Simulation summary

Zr6O3N [R3] was studied in r²SCAN, where its ΔH<sub>f</sub> equals -2.17 eV per atom.
Within PET-OMAD-S (machine-learned potential), LaRhPdP<sub>2</sub> [P4/nmm] is found to have a ΔH<sub>f</sub> of -1.15 eV per atom.
Within SCAN+rVV10, Mg<sub>2</sub>HgZnS<sub>4</sub> [I-42m] is found to have a ΔH<sub>f</sub> of -1.13 eV per atom.
Within HSE06, PtPd<sub>4</sub>Cu<sub>4</sub> [I4/mmm] (remark: doubtful: it includes the strain energy of another functional's geometry) is found to have a ΔH<sub>f</sub> of -0.16 eV per atom.
Within r²SCAN, CdHgZn<sub>6</sub>Te<sub>3</sub>Se<sub>5</sub> [Cm] is found to have a ΔH<sub>f</sub> of -0.62 eV per atom.
Within r2SCAN+D3(BJ)-ATM, CaPd<sub>2</sub>Zn<sub>2</sub> [I4/mmm] (remark: doubtful: it includes the strain energy of another functional's geometry) is found to have a ΔH<sub>f</sub> of -0.59 eV per atom.
Within r2SCAN+SOC, MgHgI2 [P63/mmc] is found to have a ΔH<sub>f</sub> of -0.93 eV per atom.
Within PET-OMat-S (machine-learned potential), Hf<sub>3</sub>B<sub>2</sub> [P4/mbm] is found to have a ΔH<sub>f</sub> of -0.44 eV per atom.
When Cu3P (P63cm) is measured, the formation enthalpy is -151.5 kJ/mol (298 K). Within PET-OMAD-S (machine-learned potential), Cu3P [P63cm] is found to have a ΔH<sub>f</sub> of -0.06 eV per atom.
Within MACE-MPA-0 (machine-learned potential), Ti<sub>3</sub>NbCo<sub>8</sub>Al<sub>4</sub> [Pm-3m] is found to have a ΔH<sub>f</sub> of -0.57 eV per atom.
Ba<sub>4</sub>C<sub>2</sub>N<sub>4</sub>Br<sub>2</sub>ICl [P1] was studied in SCAN (remark: doubtful: it includes the strain energy of another functional's geometry), where its ΔH<sub>f</sub> equals -1.71 eV per atom.
Ba<sub>3</sub>Mg<sub>6</sub>Cu<sub>2</sub>AgIn<sub>3</sub> [Fmm2] was studied in SOGGA (remark: doubtful: it includes the strain energy of another functional's geometry), where its ΔH<sub>f</sub> equals -0.15 eV per atom.
Pt<sub>3</sub>TeSe<sub>5</sub> [Cm] was studied in PET-OMat-S (machine-learned potential) (remark: doubtful: it includes the strain energy of another functional's geometry), where its ΔH<sub>f</sub> equals -0.39 eV per atom.
Zn<sub>2</sub>OS [I-42d] was studied in r2SCAN+rVV10, where its ΔH<sub>f</sub> equals -1.28 eV per atom.
Within MACE-MPA-0 (machine-learned potential), GaGeO3 [P-31m] is found to have a ΔH<sub>f</sub> of -1.76 eV per atom.
Within MS-PBEl, GdAu2In [Fm-3m] (remark: doubtful: it includes the strain energy of another functional's geometry) is found to have a ΔH<sub>f</sub> of -0.74 eV per atom.
Within PBEsol, BaAu<sub>3</sub>Ge [P4/nmm] is found to have a ΔH<sub>f</sub> of -0.53 eV per atom.
Within SevenNet-0+D3(BJ) (machine-learned potential), an atomically thin sheet of Ga<sub>2</sub>SeS [R3m] (1 monolayer) is found to have a ΔH<sub>f</sub> of -0.59 eV per atom.
Within SG4, Na<sub>3</sub>GaH<sub>6</sub> [Fm-3m] is found to have a ΔH<sub>f</sub> of 0.02 eV per atom.
Within PET-OMat-S (machine-learned potential), BaSr<sub>3</sub>Rh<sub>2</sub>H<sub>10</sub> [Pmm2] is found to have a ΔH<sub>f</sub> of -0.56 eV per atom.
La<sub>4</sub>Au<sub>2</sub>Ag<sub>3</sub> [P-3m1] was studied in PBEsol, where its ΔH<sub>f</sub> equals -0.44 eV per atom.
ScMn<sub>2</sub>Al<sub>5</sub> [I4/mmm] was studied in r²SCAN, where its ΔH<sub>f</sub> equals -0.40 eV per atom.
TiMo<sub>8</sub> [I4/mmm] was studied in rev-vdW-DF2 (remark: doubtful: it includes the strain energy of another functional's geometry), where its ΔH<sub>f</sub> equals -0.09 eV per atom.
Within PET-OMAD-S+D3(BJ) (machine-learned potential), KNa<sub>2</sub>Au<sub>3</sub>P<sub>2</sub> [R-3m] is found to have a ΔH<sub>f</sub> of -0.39 eV per atom.